compound & method & remark & result \\
\hline
1L MoSSe (S side down) contacted by NbN (100) & r2SCAN+rVV10 & - & unrelaxed separation energy per unit area 1.353 J m-2; vertical distance between the monolayer and the surface 2.686 Å; WF of the contact 3.202 eV; ΔE$_{vac}$ on adding the sheet 0.870 eV \\
amorphous Y0.6Si0.4O1.7 on 4H-SiC & dielectric-dependent PBE0 & a learned potential made the glass & calculated dielectric film band gap (E$_{g}$) 6.907 eV \\